[r2SCAN+D3(BJ)] Hf4SSe3Te4 in Pm, neutral Se-on-Te antisite (site 2 of 4), 24-atom cell, from the pure elements: E_f = -0.87 eV